Simulation summary

When KCr3(SO4)2(OH)6 [R-3m] is calculated with r2SCAN+U, the electron effective mass is 2.70 m_e.
We ran r2SCAN+rVV10 on the lithium thallium rhodium bromide LiTl2RhBr6 [P-3m1] and found that its electron effective mass is 1.10 m_e.
We ran DFT (r2SCAN) on SrHf(PO4)2 [C2/m] and found that its electron effective mass is 1.90 m_e.
We ran DFT (r2SCAN) on the lithium magnesium phosphide LiMgP [Pnma] and found that its electron effective mass is 0.33 m_e.